{"formula": "wurtzite AlN", "sg": "P63mc", "case": "Zr on Al's site next to interstitial H, charge -1, spin 1/2, about Cs symmetry, nucleus: Al with 4 N at 1.83 to 1.91 Å, 5.31 Å from the atom with the most spin", "xc": "DD-PBE0 on HSE06 geometries", "remark": "the sign means little, as η is near 1", "quadrupole coupling eQVzz/h of ²⁷Al [MHz]": -3.74}
{"formula": "alpha-Al2O3", "case": "defect pair of Mg at the Al position and Y at the Al position, charge +1, spin 1, about C1 symmetry, nucleus: Al with 6 O at 1.80 to 2.13 Å, 2.13 Å from the atom with the most spin", "xc": "PBEsol on HSE06 geometries", "quadrupole coupling eQVzz/h of ²⁷Al [MHz]": 6.23, "net spin on the atom (in its Voronoi cell) [electrons]": -0.009}